The initial uptake of (2,4-dimethylpentadienyl)(ethylcyclopentadienyl)ruthenium with no inhibitor on bare W(110) versus amorphous SiO2 with 4.1 OH per nm² (precursor at 10 Pa) was studied in transition-state theory on r²SCAN+rVV10 (no better than guessing on published processes) (remark: this method missed its lab check on sticking probabilities; first steps on ideal surfaces, not a film's selectivity; one patch of a glass that a learned potential made; the limits are for a further step that takes 1 s or no time; the slab has a lower form; this approach missed its lab check on selectivity; uptake on SiO2 is rough; uptake on W(110) may be too high), where its lower limit of log10 of the uptake-rate ratio W(110)/SiO2 at 150 °C equals 0.0 and its upper limit of log10 of the uptake rate on W(110) over that on SiO2 at 150 °C equals 7.8.